Relaxed structures from a DFT study of an O vacancy near the interface of Al2O3 on Al0.25Ga0.75N(0001)

They can include metastable forms and reference structures, such as a clean host or a free molecule. Learned potentials proposed many of the starting structures, and made any amorphous part.

A reaction's end (Al71Ga56H6N75O78), relaxed in HSE06:
286
Lattice="11.4785 0 0 -0.4415 11.47 0 -0.3357 -0.4538 23.5157" pbc="T T T"
N 3.491 0.889 0.032
N 7.871 5.492 0.034
N 5.587 3.152 0.07
N 2.538 4.003 0.117
N 10.955 4.792 0.092
N 4.743 6.293 0.145
N 0.82 10.117 0.11
N 0.36 1.688 0.21
N 8.724 2.387 0.163
N 6.936 8.594 0.175
N 6.535 0.159 0.33
N 1.746 7.086 0.272
N 10.062 7.861 0.307
N 3.942 9.342 0.261
N 9.114 10.926 0.337
Ga 2.187 2.189 0.732
Ga 10.477 3.01 0.746
Ga 7.354 3.703 0.693
Ga 4.339 4.472 0.737
Ga 6.548 6.764 0.74
Al 5.175 1.45 0.75
Ga 1.226 5.257 0.79
Ga 9.597 6.006 0.779
Al 3.51 7.565 0.817
Ga 2.578 10.636 0.798
Ga 10.953 11.352 0.826
Al 8.279 0.713 0.897
Ga 0.383 8.363 0.868
Ga 8.673 9.097 0.889
Al 5.67 9.832 0.856
N 5.171 1.389 2.69
N 2.155 2.172 2.707
N 10.516 2.974 2.703
N 7.403 3.73 2.685
N 4.32 4.495 2.71
N 1.24 5.305 2.747
N 9.616 6.019 2.74
N 6.53 6.796 2.71
N 3.408 7.556 2.715
N 5.664 9.886 2.745
N 2.557 10.671 2.747
N 8.24 0.682 2.772
N 0.4 8.31 2.8
N 8.73 9.089 2.808
N 10.947 11.376 2.765
Al 6.502 0.178 3.345
Ga 5.638 3.197 3.312
Ga 2.555 3.982 3.335
Ga 7.837 5.508 3.345
Ga 4.762 6.282 3.338
Ga 3.874 9.358 3.346
Al 3.443 0.935 3.351
Ga 0.366 1.705 3.359
Ga 8.737 2.477 3.354
Ga 10.951 4.751 3.371
Al 1.692 7.043 3.367
Ga 10.072 7.806 3.378
Ga 6.957 8.572 3.395
Ga 0.81 10.12 3.407
Ga 9.162 10.887 3.398
N 6.522 0.176 5.245
N 3.405 0.899 5.265
N 0.314 1.724 5.316
N 8.784 2.477 5.314
N 5.647 3.215 5.274
N 2.547 3.979 5.292
N 10.929 4.709 5.334
N 7.815 5.545 5.302
N 4.8 6.314 5.3
N 1.67 7.035 5.268
N 10.038 7.837 5.329
N 6.992 8.559 5.349
N 3.843 9.384 5.298
N 0.827 10.127 5.35
N 9.173 10.837 5.35
Ga 8.286 0.68 5.925
Ga 5.179 1.431 5.901
Ga 2.098 2.196 5.946
Al 10.505 2.96 5.945
Ga 7.416 3.736 5.912
Ga 4.323 4.508 5.885
Ga 1.226 5.254 5.944
Ga 9.607 6.026 5.918
Al 6.534 6.805 5.904
Ga 3.434 7.579 5.911
Ga 0.351 8.325 5.934
Al 8.736 9.083 5.929
Ga 5.635 9.864 5.913
Al 2.555 10.63 5.925
Ga 11.39 -0.079 5.963
N 4.272 4.496 7.828
N 6.536 6.806 7.794
N 8.754 9.097 7.826
N 2.57 10.607 7.827
N -0.056 -0.05 7.921
N 8.286 0.706 7.885
N 5.162 1.446 7.853
N 2.06 2.229 7.924
N 10.5 2.907 7.857
N 7.438 3.702 7.866
N 1.253 5.227 7.922
N 9.619 6.012 7.861
N 3.435 7.621 7.865
N 0.35 8.314 7.884
N 5.588 9.875 7.862
Ga 5.629 3.236 8.438
Ga 4.76 6.299 8.412
Ga 6.963 8.617 8.439
Ga 6.502 0.191 8.503
Ga 3.398 0.922 8.51
Al 0.331 1.691 8.541
Al 8.749 2.451 8.457
Al 2.574 3.972 8.477
Ga 10.909 4.72 8.503
Ga 7.843 5.523 8.466
Ga 1.682 7.053 8.505
Ga 10.06 7.792 8.504
Al 3.859 9.377 8.469
Ga 0.811 10.094 8.533
Ga 9.196 10.885 8.498
N 8.775 2.473 10.342
N 4.769 6.28 10.332
N 5.603 3.271 10.375
N 2.652 3.982 10.389
N 7.81 5.537 10.416
N 6.938 8.697 10.374
N 3.854 9.411 10.367
N 9.214 10.882 10.445
N 6.46 0.205 10.468
N 3.367 0.892 10.482
N 0.303 1.684 10.494
N 10.876 4.7 10.475
N 1.694 7.029 10.479
N 10.061 7.759 10.453
N 0.85 10.044 10.499
Ga 7.403 3.716 10.919
Ga 1.234 5.202 10.889
Ga 5.122 1.516 11.032
Al 10.457 2.934 11.04
Al 4.384 4.563 10.984
Ga 6.503 6.866 10.962
Ga 3.496 7.595 10.976
Ga 8.746 9.106 11.001
Al 5.592 9.905 10.992
Ga 8.283 0.689 11.053
Ga 2.084 2.232 11.066
Ga 0.339 8.255 11.143
Al 2.553 10.599 11.109
Ga -0.06 -0.183 11.178
Ga 9.536 6.01 11.174
H 8.331 0.72 12.592
O 4.739 4.766 12.747
O 1.155 4.996 12.72
O 6.599 7.343 12.728
O 5.324 9.895 12.732
O 7.331 3.365 12.754
O 3.87 7.468 12.781
O 9.067 8.953 12.823
O 4.733 2.033 12.851
O 10.402 2.981 12.867
O 2.586 10.774 12.906
O 1.874 2.435 12.99
O 8.999 6.104 13.009
O 0.231 7.875 13.048
O -0.246 10.729 12.985
Al 5.688 3.392 13.63
Al 8.156 7.64 13.564
Al 8.755 2.848 13.746
Al 0.507 3.568 13.665
Al 5.318 8.282 13.701
Al 3.985 6.026 13.809
Al 0.833 6.374 13.787
Al 4.156 10.72 13.838
Al 10.573 9.198 13.94
Al 3.322 2.173 13.989
Al 1.134 11.155 14.185
O 8.68 1.278 14.619
O -0.37 5.359 14.598
O 2.4 6.164 14.663
O 5.542 0.394 14.81
O 4.143 3.559 14.842
Al 9.324 5.698 14.803
O 6.958 8.552 14.76
O 5.096 6.772 14.923
O 4.244 9.296 14.88
O 3.097 0.683 14.979
O 9.57 7.594 14.994
O 0.431 0.797 15.065
O 6.675 2.914 15.098
O 9.012 3.946 15.056
O 0.734 9.649 15.119
O 9.473 10.193 15.111
Al 10.157 0.445 15.257
Al 7.039 1.081 15.434
O 0.83 3.353 15.399
O 7.508 5.846 15.546
Al 8.007 9.531 15.835
Al 6.497 7.233 16.022
Al 7.493 4.138 16.196
Al 4.512 0.743 16.343
Al -0.132 4.738 16.329
Al 2.35 6.339 16.436
O 7.275 11.003 16.402
Al 0.534 1.936 16.547
Al 4.361 3.866 16.594
Al 4.019 9.012 16.572
O 2.493 8.095 16.728
O 10.296 1.294 16.772
O 9.739 5.667 16.799
Al 0.971 9.102 16.764
O 0.74 6.116 16.9
Al 9.616 7.446 16.921
O 6.146 1.319 17.035
O 7.969 8.173 16.989
O 3.803 2.261 17.087
O 5.933 4.414 17.265
O 3.289 5.127 17.315
O 5.291 7.92 17.252
O 10.783 8.758 17.288
O 3.942 10.655 17.292
O -0.222 3.412 17.558
O 8.47 3.708 17.699
Al 7.158 0.268 17.926
O 1.505 1.348 17.983
Al 9.602 2.386 17.957
O 1.528 9.807 18.356
O 8.482 1.09 18.645
Al 9.064 5.236 18.586
Al 3.236 2.225 18.759
O 9.687 7.037 18.835
Al 10.303 9.259 18.944
Al 5.047 7.585 18.991
Al 1.525 -0.063 19.087
Al 5.864 4.497 19.096
O 5.898 10.677 19.079
O 2.095 3.59 19.208
O 3.706 8.741 19.24
O 8.697 10.007 19.246
Al 4.068 10.572 19.205
O -0.632 10.957 19.153
Al 0.274 3.35 19.339
Al 2.91 5.22 19.269
O 3.371 0.522 19.439
O 4.656 5.907 19.381
O 1.675 6.566 19.369
O 10.542 2.061 19.482
O 4.76 3.113 19.473
O 10.62 4.811 19.535
Al 1.901 8.374 19.526
Al 9.838 0.397 19.572
O 7.511 5.116 19.656
Al -0.204 6.559 19.667
Al 7.114 9.594 19.739
O 6.508 7.995 19.828
O 0.063 8.395 19.911
O 1.553 -0.273 21.027
O 6.69 1.896 21.233
O 0.541 3.517 21.219
O 3.04 5.048 21.173
O 3.948 10.56 21.184
O 9.285 0.525 21.294
O 1.981 8.662 21.337
O 3.386 2.189 21.44
Al 5.183 2.731 21.392
O 5.693 4.456 21.38
O 10.822 6.286 21.449
H 8.333 7.332 21.397
O 8.891 3.722 21.483
Al 7.443 4.889 21.544
O 4.694 7.637 21.541
O 7.21 9.682 21.507
Al 3.158 0.388 21.568
Al 2.236 3.57 21.749
Al 10.563 4.455 21.676
O 10.117 9.329 21.659
Al 0.482 9.629 21.688
Al 8.307 1.995 21.784
Al 4.538 5.825 21.76
H 6.61 6.367 21.753
Al 6.542 7.979 21.75
Al 3.605 8.968 21.912
Al 9.781 7.583 22.007
Al 8.727 10.402 22.033
H 0.021 1.211 22.706
H 6.23 -0.298 22.822
H 1.369 6.652 22.769

A reaction's end (Al71Ga56H4N75O78), relaxed in HSE06:
284
Lattice="11.4785 0 0 -0.4415 11.47 0 -0.3357 -0.4538 23.5157" pbc="T T T"
N 3.484 0.884 0.017
N 5.57 3.18 0.043
N 7.84 5.512 0.046
N 2.523 3.999 0.12
N 10.941 4.794 0.116
N 0.793 10.089 0.062
N 0.35 1.683 0.203
N 8.715 2.398 0.156
N 4.707 6.292 0.197
N 6.92 8.593 0.196
N 6.528 0.164 0.321
N 1.726 7.08 0.275
N 10.015 7.843 0.303
N 3.944 9.328 0.25
N 9.107 10.923 0.328
Al 5.166 1.457 0.728
Ga 2.176 2.178 0.724
Ga 7.341 3.718 0.68
Ga 10.47 3.005 0.751
Ga 4.312 4.467 0.763
Ga 1.214 5.254 0.801
Ga 9.571 6.007 0.8
Ga 6.527 6.771 0.777
Al 3.478 7.574 0.841
Ga 0.334 8.347 0.829
Ga 2.558 10.619 0.755
Ga 10.949 11.339 0.804
Al 8.275 0.717 0.883
Ga 8.663 9.096 0.9
Al 5.658 9.838 0.86
N 5.163 1.395 2.673
N 2.145 2.17 2.7
N 10.507 2.97 2.705
N 7.39 3.731 2.68
N 4.307 4.492 2.724
N 6.514 6.798 2.732
N 3.39 7.56 2.73
N 5.652 9.892 2.748
N 2.543 10.668 2.718
N 10.94 11.371 2.749
N 8.233 0.684 2.762
N 1.23 5.302 2.755
N 9.602 6.014 2.756
N 0.381 8.305 2.779
N 8.718 9.092 2.817
Al 6.494 0.184 3.338
Al 3.434 0.93 3.334
Ga 8.726 2.478 3.35
Ga 5.63 3.196 3.315
Ga 2.541 3.977 3.341
Ga 4.744 6.284 3.349
Ga 3.859 9.366 3.344
Ga 0.357 1.698 3.352
Ga 10.941 4.748 3.376
Ga 7.824 5.505 3.355
Al 1.671 7.046 3.366
Ga 10.061 7.807 3.378
Ga 6.945 8.579 3.401
Ga 0.8 10.113 3.389
Ga 9.156 10.891 3.392
N 6.516 0.179 5.24
N 3.399 0.897 5.253
N 0.308 1.722 5.312
N 8.777 2.478 5.311
N 5.64 3.215 5.276
N 2.539 3.977 5.296
N 10.922 4.707 5.338
N 7.806 5.545 5.309
N 4.79 6.315 5.308
N 1.659 7.036 5.269
N 10.03 7.838 5.331
N 3.834 9.387 5.296
N 0.82 10.126 5.338
N 9.168 10.84 5.345
N 6.983 8.562 5.354
Ga 8.281 0.681 5.922
Ga 5.171 1.43 5.897
Ga 2.092 2.193 5.942
Al 10.499 2.958 5.943
Ga 7.41 3.734 5.915
Ga 4.315 4.507 5.888
Ga 1.218 5.255 5.945
Ga 9.6 6.026 5.919
Al 6.526 6.806 5.907
Ga 3.424 7.582 5.911
Ga 0.343 8.328 5.933
Al 8.73 9.086 5.928
Ga 5.627 9.869 5.91
Al 2.546 10.632 5.92
Ga 11.386 -0.081 5.959
N 4.269 4.497 7.83
N 6.532 6.808 7.797
N 8.752 9.1 7.826
N 2.566 10.609 7.823
N -0.058 -0.049 7.919
N 8.283 0.707 7.883
N 5.158 1.447 7.851
N 2.057 2.229 7.922
N 10.497 2.906 7.857
N 7.436 3.702 7.869
N 1.25 5.228 7.924
N 9.617 6.013 7.862
N 3.431 7.623 7.866
N 0.347 8.317 7.884
N 5.584 9.877 7.86
Ga 5.626 3.237 8.438
Ga 4.757 6.3 8.413
Ga 6.96 8.62 8.436
Ga 6.499 0.194 8.499
Ga 3.395 0.923 8.508
Al 0.329 1.691 8.541
Al 8.748 2.451 8.459
Al 2.571 3.972 8.477
Ga 10.906 4.72 8.502
Ga 7.84 5.524 8.466
Ga 1.679 7.054 8.505
Ga 10.057 7.794 8.502
Al 3.856 9.38 8.466
Ga 0.809 10.096 8.534
Ga 9.194 10.887 8.497
N 8.777 2.474 10.343
N 4.77 6.28 10.334
N 5.605 3.272 10.377
N 2.653 3.983 10.39
N 7.811 5.538 10.417
N 6.94 8.701 10.372
N 3.855 9.416 10.365
N 9.217 10.885 10.446
N 6.461 0.209 10.463
N 3.368 0.894 10.48
N 0.304 1.685 10.496
N 10.876 4.701 10.475
N 1.696 7.03 10.48
N 10.063 7.761 10.451
N 0.852 10.046 10.502
Ga 7.405 3.718 10.92
Ga 1.235 5.202 10.891
Ga 5.124 1.516 11.028
Al 10.458 2.935 11.043
Al 4.385 4.563 10.987
Ga 6.505 6.869 10.959
Ga 3.498 7.599 10.971
Ga 8.75 9.109 10.998
Al 5.595 9.91 10.987
Ga 8.283 0.69 11.055
Ga 2.086 2.233 11.067
Ga 0.342 8.256 11.144
Al 2.555 10.603 11.112
Ga -0.057 -0.182 11.183
Ga 9.539 6.012 11.171
H 8.322 0.717 12.594
O 1.155 4.992 12.722
O 6.61 7.351 12.724
O 5.336 9.908 12.729
O 4.742 2.026 12.85
O 7.339 3.37 12.756
O 4.74 4.762 12.754
O 3.888 7.482 12.774
O 9.08 8.96 12.821
O 10.407 2.981 12.871
O 2.598 10.787 12.91
O 1.882 2.432 12.992
O 9.008 6.112 13.009
O 0.242 7.875 13.049
O -0.232 10.729 12.991
Al 5.696 3.385 13.634
Al 8.168 7.649 13.557
Al 0.515 3.563 13.669
Al 5.333 8.295 13.695
Al 8.76 2.854 13.756
Al 4.003 6.042 13.799
Al 0.841 6.373 13.789
Al 4.171 10.734 13.837
Al 10.586 9.197 13.944
Al 3.331 2.163 13.989
Al 1.146 11.153 14.195
O 8.697 1.281 14.624
O -0.363 5.359 14.601
O 2.418 6.169 14.648
O 5.553 0.402 14.819
Al 9.336 5.707 14.799
O 6.978 8.561 14.754
O 4.161 3.529 14.854
O 5.114 6.782 14.917
O 4.26 9.306 14.873
O 3.109 0.686 14.995
O 9.599 7.602 14.99
O 0.447 0.797 15.074
O 6.7 2.915 15.095
O 9.031 3.956 15.063
O 0.755 9.646 15.129
O 9.489 10.197 15.115
Al 10.174 0.449 15.264
Al 7.054 1.085 15.44
O 0.844 3.352 15.403
O 7.529 5.852 15.543
Al 8.021 9.542 15.836
Al 6.52 7.242 16.012
Al 7.509 4.142 16.197
Al -0.113 4.744 16.332
Al 4.524 0.749 16.358
Al 2.37 6.345 16.42
O 7.286 11.009 16.404
Al 0.553 1.933 16.562
Al 4.367 3.856 16.6
Al 4.043 9.023 16.563
O 2.527 8.096 16.733
O 10.311 1.296 16.781
O 9.756 5.697 16.829
Al 0.997 9.101 16.777
O 0.754 6.141 16.866
Al 9.65 7.476 16.908
O 6.162 1.325 17.041
O 7.995 8.178 16.98
O 3.826 2.26 17.138
O 5.324 7.942 17.238
O 5.942 4.416 17.255
O 3.28 5.112 17.296
O 10.814 8.772 17.31
O 3.959 10.656 17.301
O -0.202 3.417 17.559
O 8.492 3.718 17.693
Al 7.175 0.272 17.932
O 1.515 1.327 18.002
Al 9.614 2.392 17.961
O 1.573 9.798 18.366
O 8.491 1.105 18.65
Al 9.089 5.26 18.572
Al 3.257 2.23 18.811
O 9.719 7.12 18.876
Al 5.087 7.582 18.967
Al 10.279 9.21 18.985
Al 1.523 -0.09 19.103
Al 5.888 4.548 19.079
O 5.907 10.683 19.083
O 2.103 3.591 19.221
Al 2.924 5.22 19.249
O 8.681 10.021 19.22
Al 4.084 10.567 19.217
O -0.634 10.925 19.176
Al 0.275 3.369 19.343
O 4.65 5.921 19.318
O 3.753 8.726 19.272
O 1.679 6.561 19.367
O 3.396 0.522 19.47
O 10.557 2.064 19.486
O 4.78 3.19 19.534
O 10.643 4.848 19.506
Al 1.948 8.363 19.533
Al 9.846 0.391 19.568
O 7.535 5.156 19.614
Al -0.193 6.582 19.715
Al 7.112 9.591 19.736
O 6.546 7.974 19.819
O 0.121 8.429 19.961
O 1.578 -0.356 21.017
O 6.699 1.993 21.228
O 0.537 3.542 21.223
O 3.043 5.038 21.176
O 3.978 10.531 21.189
O 9.28 0.522 21.292
O 2.05 8.584 21.349
O 3.391 2.196 21.43
Al 5.206 2.84 21.418
O 5.779 4.658 21.415
Al 3.171 0.367 21.549
O 8.92 3.746 21.478
Al 7.573 5.019 21.531
O 10.75 6.297 21.462
O 7.206 9.684 21.503
O 4.838 7.561 21.592
O 10.012 9.2 21.616
Al 0.459 9.504 21.628
Al 10.57 4.47 21.712
Al 8.317 2.022 21.775
Al 2.231 3.557 21.75
Al 4.471 5.817 21.842
Al 6.678 7.956 21.768
Al 3.677 8.918 21.898
Al 9.488 7.446 21.976
Al 8.735 10.386 22.023
H 0.008 1.206 22.699
H 6.223 -0.312 22.813
H 1.365 6.648 22.772
